Simulation summary

r2SCAN+rVV10 run on Tl5Cd2Cl12 (C2/m, monoclinic) finished: EF-referenced center of mass of the occupied Cl 3p partial DOS = -2.23 eV
r2SCAN run on NbV3C2P2 (P3m1) finished: EF-referenced center of mass of the occupied P 3p partial DOS = -4.40 eV
r2SCAN+rVV10 run on Co2PdTa4S12 (C2/m) finished: EF-referenced center of mass of the occupied S 3p partial DOS = -3.48 eV
r2SCAN run on Y4Mo2Al3C3 (C2/c, monoclinic) finished: EF-referenced center of mass of the occupied C 2p partial DOS = -3.17 eV